First-principles data

free-standing (0001) film of 6 cation layers cut from hexagonal (P-3m1) La2O3, indexed on a 3.9 × 3.9 × 6.1 Å cell, 2×2 cell, bare, doped with 1 Si for La and 1 N for O per 53 Å² cell, dopants in the outermost cation layer; r2SCAN on r2SCAN+rVV10 geometries (remark: the same calculation in r2SCAN+rVV10 missed its lab check; includes a lasting rearrangement of the host); dopant segregation energy referenced to the film's central layers (negative when segregation is favoured): -1.641 eV per Si